Computed values

1. Rb2Mg2SbBi [P4mm], +1% uniaxial strain along [001]: PBE (remark: without LO-TO splitting) ω<sub>max</sub>(Γ) 244 cm⁻¹